- W5Ti [Cmmm, no. 65]: r2SCAN meta-GGA bulk modulus 279 GPa